{"formula": "Sr4Se2BrCl3", "sg": "Cm", "case": "cell parameters taken from Sr4Te2BrCl3", "xc": "DD-r2SCANH", "calculated band gap Eg [eV]": 5.40}
{"formula": "NbRh", "sg": "P4/mmm", "case": "+1.2% shear strain between [100] and [001]", "xc": "GGA-PBEsol", "calculated band gap Eg [eV]": 0.00, "measured": "unstrained NbRh (L1_0, P4/mmm): band gap 0 eV (a metal, no gap)"}
{"formula": "FeS", "sg": "P4/nmm", "case": "uniaxially strained by +1% along [100]", "xc": "HISS", "calculated band gap Eg [eV]": 0.00, "measured": "FeS (P-62c): band gap 0.1 eV (p-type)"}
{"formula": "SiTe2", "sg": "I-42d", "xc": "DFT-LDA", "calculated band gap Eg [eV]": 1.07}
{"formula": "wurtzite MgO", "xc": "RS-DDH", "calculated band gap Eg [eV]": 6.61, "measured": "MgO (phase not stated): band gap 7.8 eV (bulk value, approximate)"}
{"formula": "MnAgZnIn", "sg": "P4mm", "case": "-2.25% uniaxial strain along [110]", "xc": "r²SCAN", "calculated band gap Eg [eV]": 0.00}
{"formula": "geikielite (MgTiO3)", "case": "+1% isotropic strain within the (11-20) plane", "xc": "HISS", "calculated band gap Eg [eV]": 6.02, "measured": "unstrained MgTiO3 (R-3): band gap 3.7 eV (298 K)"}
{"formula": "ZrHfSe2Te2", "sg": "P2/m", "case": "cell parameters taken from ZrTiSe2Te2", "xc": "HSE12", "calculated band gap Eg [eV]": 0.00}